an O vacancy with added F near the interface of amorphous HfO2 on monolayer WSe2, 2.0 Å into the amorphous HfO2 from interface 1 by HISS (remark: one site in one model; shallow levels aren't counted; includes a wider rearrangement of the stack) → lowest-energy charge state throughout the monolayer WSe$_{2}$ gap 1 e